Computed values

Calculations on a Ga atom (bonded to 5 O; 2.62 Å from the defect) at interstitial H (charge +1; as a hydroxyl; nearest metals Zn at 2.3 Å, Zn at 2.5 Å, Ga at 2.6 Å, Zn at 2.8 Å and Ga at 2.9 Å) in amorphous Ga-Zn oxide (Ga:Zn = 1:2) with r2SCAN (remark: such values missed their lab check; a learned potential made the glass; includes a lasting rearrangement of the glass; the sign means little, as η is near 1) yield a ⁷¹Ga quadrupole coupling C_Q (eQV_zz/h) of 10.8 MHz and a quadrupolar asymmetry of 0.91.